Computed values

compound & symmetry & system & functional & electron affinity [eV] \\
\hline
AlCu$_{2}$GaTe$_{4}$ & I$\bar{4}$ & (1 1 0) surface, outermost layer CuAlTe$_{2}$, subsurface CuGaTe$_{2}$, from the bulk band edges & HSE & 3.73 \\